DFT results

1. Y3ScO6 (R-3): DSH computed electronic band gap 7.6 eV